Simulation summary

With PBEsol, we obtain for the neutral Ge vacancy in Fe$_2$GeO$_4$ (Fd$\bar{3}$m, no. 227) (28 atoms per supercell) a spin polarisation near the Fermi level of -39.07 % and a largest spin moment on one atom of 3.647 μB.
With revTPSS, we obtain for the (10-10) surface of CsCdBr3 (P63/mmc) (13.2 Å film) an ionization potential of 5.84 eV.
With MS2, we obtain for C$_6$HfIn$_3$Zr$_2$ (Pm, no. 6) (remark: doubtful: it includes the strain energy of another functional's geometry) an energy of mixing from ZrInC2 and HfInC2 in the P2/m structure of -1.488 meV/atom.
With PBE, we obtain for a CoCu(11$\bar{2}$0) slab (R$\bar{3}$m, no. 166) (slab thickness = 7.4 Å) a net moment of 0.82 μB per atom.
Calculations on a (010) film of WMoSi4 (about 8 Å thick ({001} on the underlying tetragonal axes), with Ge for the outermost Si) with PBE yield a mean distance to the nearest neighbour of 2.621 Å, a height between the outermost atoms of 6.759 Å and a distance from a replaced site to the nearest atom of the rest of the film of 2.702 Å.
Calculations on an AgAsSr(11$\bar{2}$0) slab (P6$_3$/mmc, no. 194) (slab thickness = 6.7 Å) with PET-OMat-S (machine-learned potential) yield a surface energy of 0.77 J/m².
Calculations on a neutral Se-on-Sn antisite in SnGeSSe (R3m) (28-atom cell, from the pure elements) with PET-MAD-S 1.6 (machine-learned potential) (remark: doubtful: it relaxed to a cell whose proportions differ from the given one's by over 8%) yield a defect formation energy of 0.93 eV.
Calculations on an In$_3$P$_2$Sb(010) slab (Imm2, no. 44) (slab thickness = 19.4 Å) with RPBE+D3 yield a computed band gap of 0.46 eV.
With HSE06@PBE, we obtain for a Cd$_3$Se$_2$Te$_2$Zn(010) slab (Cm, no. 8) (slab thickness = 4.4 Å) an ionization potential of 6.10 eV.
Calculations on Zn substituting for Al (9-fold site) in Al$_3$Ir$_2$Mn$_3$ (P$\bar{6}$m2, no. 187) (16.7% Zn doping) with TPSS (remark: doubtful: the average over energy may be far from the value at the Fermi level itself, and can even change the other way) yield a spin polarisation near the Fermi level of 0.22 %.
Calculations on AlGaO$_4$Pb (Cc, no. 9) with PBE0@PBE yield a computed band gap of 5.75 eV.
With r2SCAN+SOC, we obtain for Ca substituting for Ba in BaPtSi3 (I4mm) (1 in 5) a density of states within about 0.4 eV of the Fermi level of 0.305 states/eV per atom.
Calculations on Nb$_2$O$_8$RuV (Immm, no. 71) with r²SCAN (remark: doubtful) yield a density of states within about 0.4 eV of the Fermi level of 0.367 states/eV per atom, a spin polarisation near the Fermi level of 72.88 % and a largest spin moment on one atom of 1.443 μB.
With PBE, we obtain for Hg$_2$S$_2$SeZn (P3m1, no. 156) a lattice constant a of 4.151 Å, a lattice constant c of 10.34 Å, a density of 6.559 g/cm³, a mean distance to the nearest neighbour of 2.515 Å and a shortest distance between two atoms of 2.473 Å.
Calculations on CdSnS3 (R3m) with PBE+D3(BJ) yield a volume of 21.7 Å³ per atom.
With LDA, we obtain for Cu$_2$Ni (Fm$\bar{3}$m, no. 225) a computed gap between filled and empty levels of 0.000 eV.
With AM05, we obtain for a neutral N interstitial in D022 vanadium trialuminide (36 atoms per supercell) a density of states within about 0.4 eV of the Fermi level of 0.370 states/eV per atom.
Calculations on the (11-20) surface of CuInSe2 (P3m1) (6.1 Å film) with PBE yield a computed smallest direct gap of 0.879 eV. When bulk CuInSe2 (chalcopyrite, I-42d) is measured, the band gap is 1.04 eV.
With LDA, we obtain for MoTaW$_{14}$ (I$\bar{4}$2m, no. 121) a volume of 15.7 Å³ per atom.
With PBEsol, we obtain for a neutral S-on-Bi antisite in Bi2O2S (I4/mmm) (25-atom cell, from the pure elements) a defect formation energy of 2.93 eV.
With PBEsol, we obtain for a CN$_3$Ti$_4$(110) slab (P4/mmm, no. 123) (slab thickness = 4.2 Å) a surface energy of 1.69 J/m².
Calculations on N substituting for O (next to 2 Ge and 1 Si) in ordered Ge$_{0.5}$Si$_{0.5}$O$_2$ (Cmmm, no. 65) (1/16 substitution) with r²SCAN yield a net spin moment of the cell of 1 μB.
Calculations on a 2D slab of S$_2$Se$_2$SiSn (Pm, no. 6) (1-layer slab) with optB88-vdW (remark: doubtful) yield an ionization potential of 5.91 eV.
Calculations on GeO$_8$Si$_2$Sn (Pm, no. 6) with rigid-ion Morse (force field) yield a volume of 9.5 Å³ per atom.